Calculated properties

* heavily sulfur-doped GaP (F-43m, 1.5×10²¹ dopant atoms/cm³ on 6.25% of the phosphorus sites), neutral dopants in a periodic supercell, undoped r2SCAN lattice parameters, without SOC: TASK on r2SCAN geometries (remark: not checked against measurements) shift of the valence band edge on doping (aligned at the host's cores) -0.143 eV, spectral weight kept by the valence band edge 96 %, share of the valence band edge on S 2.6 %, shift of the conduction band edge on doping (aligned at the host's cores) -0.124 eV, spectral weight kept by the conduction band edge 88 %, share of the conduction band edge on S 5.3 %
* HfO2 (Pca21), C on O's site next to F on O's site, charge 0, spin 1/2, on the O site with 3 Hf at a mean 2.10 Å and the O site with 4 Hf at a mean 2.18 Å, about C1 symmetry, nucleus: Hf with 6 O at 2.04 to 2.29 Å and 1 C at 2.23 Å, 2.23 Å from the atom with the most spin: DD-PBE0 on HSE06 geometries (remark: this charge is never the stable one; the electron may be partly the host's own) net spin on the atom (in its Voronoi cell) 0.051 electrons
* amorphous oxide with a metal composition of In:Ga:Zn = 1:3:6, O atom (bonded to 2 Ga and 1 Zn; 2.40 Å from the defect) at an O vacancy holding one H (charge +1; as H on metal; the missing O was bonded to 1 Ga and 3 Zn; nearest metals Ga at 1.7 Å, Zn at 2.0 Å, Zn at 2.1 Å, Zn at 2.6 Å and Zn at 3.4 Å): LAK on r2SCAN geometries (remark: such values missed their lab check; a learned potential made the glass) quadrupole coupling C_Q of ¹⁷O 4.30 MHz
* amorphous InGaZnO₄ with an amorphous HfO₂ overlayer, In atom (bonded to 5 O at 2.03 to 2.15 Å; 2.8 Å from the defect's centre; 4.7 Å into the amorphous InGaZnO4 from the interface) at interstitial H (charge +1; 5.8 Å into the amorphous InGaZnO4 from the interface) in a stack: r2SCAN ΔSCF on HSE06 geometries (remark: atoms' shifts narrowly missed their lab check; one small model of the interface) core-level In 3d binding-energy shift (relative to the same atom without the defect) 0.65 eV
* low-density amorphous InGaZnO₄ (5.24 g/cm³), In atom (bonded to 4 O; 3.14 Å from the defect) at an O vacancy with one H 2.1 Å away (charge -1; as H on metal; the missing O was bonded to 2 Ga and 1 Zn; the metals nearest to the vacant site are Ga at 1.4 Å, Ga at 1.4 Å, Zn at 1.9 Å, Ga at 3.8 Å and In at 3.8 Å): LAK on r2SCAN geometries (remark: such values missed their lab check, which had only other elements; a learned potential made the glass; metals trap two of the electrons, and in HSE06 such forms are almost never as stable as charge +1) quadrupole coupling C_Q of ¹¹⁵In 224 MHz
* the aqueous equilibrium [Mg(C6H5O7)(H2O)3]⁻ ⇌ [Mg(C6H5O7)(OH)(H2O)2]²⁻ + H⁺, ligand, in any protonation state: citrate: LC-ωPBE-D3(BJ)/SMD//B3LYP-D4 with no outer waters and a literature proton hydration energy (remark: the same calculation in ωB97M-V/SMD missed its lab check; the method's mean absolute error on like measurements is 4.1 log units) pKa at 25 °C 16.2
* the reaction SiHI3* → SiHI2* + I* on Sc/Si-terminated ScSi(010) (axes c < a < b): harmonic transition-state theory on rev-vdW-DF2 (remark: this method missed its lab check on barriers; it probably has a faster way to split; no saddle, as the path falls straight to the products; a reactant or product has no intact minimum) log10 of the backward rate constant in s⁻¹ (300 °C, per site at unit coverages) 8.9
* surface reaction in which Rh(chd)* and O* give Rh(cyclo[CH₂CHCHCHCHCH])* and OH* on a Rh(100) slab, chd: 1,3-cyclohexadiene: rev-vdW-DF2 (remark: a lower path, on which other bonds change too, may exist) C-H distance in the transition state (breaking bond) 1.32 Å, H-O distance in the transition state (forming bond) 1.26 Å, magnitude of the transition state's imaginary frequency (rigid slab) 1255 cm-1, net Bader charge on the adsorbate in the transition state -0.54 e, zero-point correction to the forward barrier -0.12 eV
* InAs (space group F-43m) doped with 5.6×10²⁰ cm⁻³ Sb occupying 3.12% of the As sublattice, regular array of uncharged dopant atoms, r2SCAN+rVV10-optimized cell of the undoped host, spin-orbit effects omitted: TASK on r2SCAN geometries (remark: not checked against measurements) calculated band gap of the undoped host 0.654 eV, calculated gap between the doped cell's filled and empty bands (at the sampled k-points) 0.658 eV
* H₂ on alpha-cristobalite SiO₂(101) bearing 4.9 surface F per nm², coverage 0.61 × 10¹⁴ cm⁻², molecular state: RPBE-D3//r2SCAN+rVV10 (remark: not checked against measurements) adsorption energy (negative if bound) -0.09 eV
* Ir_Si in NbSi₂(101̄2) (Si termination, depth 1.9 Å): RPBE on rescaled rev-vdW-DF2 geometries (remark: the same calculation in rev-vdW-DF2 missed its lab check on pure metals) substitution energy (Ir taken from solid Ir, Si returned to solid Si) 0.81 eV, segregation energy (from the like site 4.1 Å deep, negative if this site is favored) -0.56 eV
* tetragonal TiAl (P4/mmm, tetragonal), free-standing 1.39 nm thick (111) film, 6-atomic-layer film at 300 K, current flow parallel to [11̄0], indexed in the four-atom cell setting: RPBE on rescaled r2SCAN geometries (remark: not checked against measurements; a lower magnetic state may have been missed) ballistic conductance per width 8.66 G₀/nm, ballistic conductance per cross-sectional area 0.479 ×10¹⁵ S/m², ratio to the bulk's ballistic conductance per area 0.568, ratio to the bulk's conductivity (at the same constant relaxation time) 0.416, share of the ballistic conductance in the majority spin channel 46 %
* amorphous Al₂O₃ (7.2 F nm⁻²), ligand transfer F* + Si(CH3)3(NMe2) → NMe2* + SiF(CH3)3, which hands NMe2 to a top Al atom (originally bonded to 2 O and 2 F), 1.11 nm² supercell: r2SCAN+rVV10 (remark: one patch of a glass that a learned potential made; the surface is metastable, as it has a lower form) length of the new N-Al bond in the product 1.76 Å
* non-crystalline In-Ga oxide of metal composition In:Ga = 3:1, O atom (bonded to 2 In and 2 Ga; 3.88 Å from the defect) at two interstitial H from a split H2 (charge 0; as one H on metal and a hydroxyl; the metals nearest to either H are In at 1.9 Å, In at 2.4 Å, Ga at 2.4 Å, In at 2.5 Å and In at 2.9 Å): HSE06 on r2SCAN geometries (remark: such values missed their lab check; a learned potential made the glass) quadrupole coupling C_Q of ¹⁷O 2.60 MHz
* a free-standing (111) film of 6 cation layers cut from polar orthorhombic (Pca21) HfO2, polar axis c, with 1 × (OH⁻ added on the positive face and H⁺ added on the negative face), doped with 2 Y for Hf and 1 O vacancy per 45 Å² cell, dopants in the middle layers: PBEsol on r2SCAN+rVV10 geometries (remark: not checked against measurements; sensitive to the arrangement of H; its sign can depend on which middle layer the dopants took) change on doping in the vacuum-level step (polarization's positive face minus polarization's negative face) 0.03 eV
* SiH₃ on Si-terminated HfSi(210) (b < c < a setting): rev-vdW-DF2 net Bader charge on the adsorbate -0.49 e, work function change on adsorption (one adsorbate per 1.07 nm²) -0.19 eV, highest harmonic wavenumber of the adsorbate 2144 cm-1